aqueous species Mn(C6H4N3)(H2O)5⁺, octahedral, sextet, ligand bound by 1 ring N; ligand, in any protonation state: benzotriazole / B3LYP-D4/C-PCM with no outer waters (remark: a structure keeps a stray imaginary mode) / bond length d(Mn–N) to the ligand's ring donor atom: 2.191 Å / minimum Mn–O(H2O) bond distance: 2.197 Å / largest Mn–Ow bond distance: 2.256 Å